r²SCAN+U predicts that Ga7AlMo8O32 (Fmm2) has a shear modulus of 107 GPa and an elastic modulus (E) of 276 GPa.